tetragonal Mo2NbTa3 (space group P4/mmm) | PET-OMat-S (machine-learned potential) | lowest ω_opt(Γ) (< 0 if imaginary): 60.99 cm⁻¹
tetragonal HfTa2W5 (space group P-4m2) | HSE06 | lowest ω_opt(Γ) (< 0 if imaginary): 114.7 cm⁻¹
tetragonal AlGa4Sb5 (space group I-4) | PET-OMAD-S (machine-learned potential) | lowest ω_opt(Γ) (< 0 if imaginary): 63.99 cm⁻¹ | orientation-averaged phonon thermal conductivity at 300 K: 26.24 W/(m·K) | lattice thermal conductivity perpendicular to the c axis at 300 K: 26.57 W/(m·K) | c-axis κ_lat at 300 K: 25.59 W/(m·K) | Tr(κL)/3 at 300 K with zero isotopic mass variance: 26.74 W/(m·K)
trigonal HgMg2MnTe4 (space group P3m1), fixed Mg2CdHgTe4 cell | r2SCAN | lowest ω_opt(Γ) (< 0 if imaginary): 22.81 cm⁻¹